Simulation summary

Crystal & Symmetry & Method & Volume per atom [Å^3/atom] \\
\hline
AcPt$_{2}$Al & P6$_{3}$/mmc, hexagonal & r²SCAN & 22 \\
Ni$_{5}$Zn$_{2}$Si & I4/mmm, tetragonal & r²SCAN & 11 \\